r2SCAN run on rhombohedral Cs₄RbCuSb₂ (space group R-3m), +2% uniaxial strain along [1-100] finished: electron effective mass = 0.23 m_e